* Pa (Fm-3m, cubic), substitutional Ta dopant, 1 out of 27: r²SCAN cell parameter a 4.636 Å, mean dopant–neighbour distance over the 12 closest atoms 3.238 Å, change in average atomic volume -0.977 %
* InAl2Sb3 (I-4m2, tetragonal), neutral In vacancy, 30-atom supercell, elemental reference states: PET-MAD-S 1.6 (machine-learned potential) energy of formation 2.61 eV
* Zr4ZnGeC2 (P-6m2, hexagonal): GGA-PBE cell parameter a 3.325 Å, c-axis lattice parameter 14.07 Å
* Ru2Al3 (I4/mmm, tetragonal), neutral Al vacancy (next to 6 Al and 8 Ru), periodic cell with 45 atoms: LAK average DOS within approximately ±0.4 eV of the Fermi level 0.332 states/eV per atom